gas-phase dissociative ionization e⁻ + Sc(NHMe)3 → Sc(NHMe)2⁺ + NHMe + 2 e⁻ by ωB97M-V//ωB97X-D3(BJ) (remark: not checked against measurements) -> thermochemical threshold energy at 0 K 9.45 eV
SiO2-capped Si0.75Ge0.25(110) pseudomorphically strained to silicon, Si atom (bonded to 4 O at 1.57 to 1.74 Å; 2.3 Å from the defect's centre; 2.3 Å into the amorphous SiO2 from the interface) at interstitial H (charge +1; 1.2 Å into the amorphous SiO2 from the interface) in a stack by r2SCAN ΔSCF on HSE06 geometries (remark: atoms' shifts narrowly missed their lab check; one small model of the interface; the frozen core made Si's shifts 12% too large in test molecules) -> core-level Si 2p binding-energy shift (relative to the same atom without the defect) 1.34 eV
amorphous In-Ga oxide (In:Ga = 1:1), O atom (neighbours Ga at 1.94 Å (which has 4 O), Ga at 1.95 Å (4 O), Ga at 2.17 Å (5 O), In at 2.25 Å (5 O)), defect-free, quenched sample 8, 1 eV broadening, energy scale calibrated to ZnO's measured peak by LAK with a full core hole on r2SCAN geometries (remark: not checked against measurements; a learned potential made the glass) -> peak cross-section of the O K-edge absorption (1st of 2 peaks) 1.56 Mb, peak cross-section of the O K-edge absorption (2nd of 2 peaks) 0.81 Mb
a-SiOₓ (x = 1.75, Si40O70 model), reaction Si-O + H2 → Si-H + H-O of one molecule with one Si-O bond, at one 1.65 Å bond picked for a low transition state, with the attacked Si bonded to 3 O and 1 Si, and the leaving O to 2 Si at an angle of 135° to the bond, before the molecule comes by r2SCAN+rVV10 (remark: the glass is a bond-switching model) -> Bader charge of the attacked Si 2.45 e, Bader charge of the leaving O -1.64 e
β-Si3N4(0001) with no adsorbed species, band of the antisymmetric C-H stretch of CH3 bonded to Si (the lower in wavenumber of 2 such; one mode per cell) at the reacting site after the step SiMe3(NMe2) → SiMe3* + NMe2*, supercell cross-section 1.5 nm² by DFT-PBEsol (remark: such values missed their lab check in r2SCAN+rVV10; the product may have lower forms) -> harmonic wavenumber 3023 cm-1
silicon-rich hydrogenated amorphous silicon nitride (SiN:H) with 13% H (modelled as Si52N56H16), one H2 molecule, at one cell's bottleneck, in a ring of 6 Si and 4 N atoms, centred 1.81 Å from the nearest atom of the undisturbed glass, closest contact H to N 1.81 Å, at the transition state by r2SCAN+rVV10 (remark: the glass is a bond-switching model) -> harmonic wavenumber of the guest with the glass held still (highest mode) 4050 cm-1, harmonic wavenumber of the guest with the glass held still (2nd highest mode) 1070 cm-1, harmonic wavenumber of the guest with the glass held still (3rd highest mode) 680 cm-1, harmonic wavenumber of the guest with the glass held still (4th highest mode) 630 cm-1, harmonic wavenumber of the guest with the glass held still (5th highest mode) 330 cm-1
atomic O on acac-precovered Rh(211) (1.7 acac/nm²), 1.78 nm² cell, acac: acetylacetonate by rev-vdW-DF2 -> net Bader charge on the adsorbate -0.72 e, work function change on adsorption 0.10 eV, highest harmonic wavenumber of the adsorbate 540 cm-1
tantalum disilicide (TaSi2) (space group P6222, no. 180), oxygen interstitial (O_i), most stable configuration, O chemical potential from H2O (reactant) and H2 (product) by PBEsol on rescaled r2SCAN geometries (remark: not checked against measurements) -> solution energy (without zero-point energy) 2.54 eV, solution energy (with zero-point energy from r2SCAN) 2.33 eV